DFT results

r²SCAN+D3(BJ) run on Zr₂PtS₆ (space group P3̄m1), neutral Zr_Pt, 36-atom host supercell, chemical potentials taken from the elemental phases finished: formation energy = -3.08 eV
DFT-HSE06 run on Ti₃CrN₄ (space group R3̄m), neutral V_Ti (site 2 of 2), 32-atom host supercell, chemical potentials taken from the elemental phases (remark: doubtful: it includes the strain energy of another functional's geometry) finished: formation energy = 3.25 eV
DFT-PBEsol run on LaZnSi (space group P63/mmc), neutral C interstitial, 36-atom cell, from the pure elements finished: formation energy = 1.21 eV
PET-OMAD-S (machine-learned potential) run on Nb₅Pt₄Cu (space group P4/mmm), neutral V_Cu, 40-atom host supercell, chemical potentials taken from the elemental phases finished: formation energy = 1.88 eV